DFT results

r2SCAN+rVV10 with HSE06 band edges predicts that the V_Mg defect in trigonal Mg2Al2Se5 in No. 164 has an E_ZPL (electron capture, initial charge -1) of 1.03 eV, a structural relaxation energy after a defect of charge -1 captures an electron of 0.49 eV, an average phonon energy for electron capture in charge state -1 of 35 meV, a Huang–Rhys factor S (lower bound, electron capture, q = -1) of 14.1, a classical electron capture barrier for charge state -1 of 0.15 eV and a PL peak position for radiative electron capture by the -1 charge state of 0.54 eV.
DFT (r2SCAN) gives the (102) surface of Cu2AlBS4 in I-4 (ending in S over Cu2AlBS2, from the bulk band edges) an IP of 5.65 eV.
hybrid DFT (HSE06) gives C_i diffusion in polar orthorhombic HfO2 (-2 charge state) (remark: In earlier runs, with structures that HSE06 relaxed itself, its barrier was 1.23 eV, so r2SCAN's may not suit this or the later methods; this method missed its lab check) a ΔEm ([0 0 1] direction) of 1.10 eV.
DFT (r2SCAN) predicts that a (1 1 0) slab of osbornite (TiN) (TiN termination above TiN) has a perpendicular relaxation of the outermost titanium atoms away from the slab's central plane of -0.17 Å and a perpendicular relaxation of the outermost nitrogen atoms away from the slab's central plane of -0.04 Å.
hybrid DFT (HSE06) gives interstitial Cu in CaF2 in Pnma (remark: further charges may be stable) a transition level ε(+/2+) measured from the VBM of 3.69 eV, a transition level ε(+/2+) measured down from the CBM of 6.33 eV, a transition level ε(-/+) measured from the VBM of 7.12 eV and a transition level ε(-/+) measured down from the CBM of 2.89 eV.
hybrid DFT (HSE06) predicts that the (01-15) surface of Na2Mg(CO3)2 in R-3 (ending in O over O and O, from the bulk band edges) has an EA of 0.77 eV.
r2SCAN+rVV10 with HSE06 band edges predicts that the V_O defect in monoclinic Bi2WO4(TeO3)2 in No. 15 (8f site at (0.0, 0.1, 0.9)) has a luminescence band width at 300 K for capture of an electron by the defect with charge +1 of 0.51 eV.
DFT (r2SCAN) predicts that a (0001) slab of silver subfluoride (Ag2F) (a half-occupied layer of F termination above Ag) has a surface energy per unit area of 0.76 J/m^2.
DFT (r2SCAN) predicts that the (110) surface of Y2AgSe in Cmcm (ending in Ag over Y) has a surface energy per unit area of 1.10 J/m^2.
DFT (r2SCAN) gives a (11-21) slab of trigonal CaBi2O6 in No. 162 (a half-occupied layer of Bi termination above O) a perpendicular relaxation of the outermost bismuth atoms away from the slab's central plane of -0.52 Å.
hybrid DFT (HSE06) predicts that the (001) surface of Ag2Te4O11 in P-1 (ending in half a plane of Te over Ag, from the bulk band edges) has an IP of 6.63 eV.
hybrid DFT (HSE06) gives a (1 1 0) slab of double perovskite Ba2TmNbO6 (2 O termination above Ba2TmNbO2, from the bulk band edges) (remark: 4f levels left out) an EA of 2.22 eV.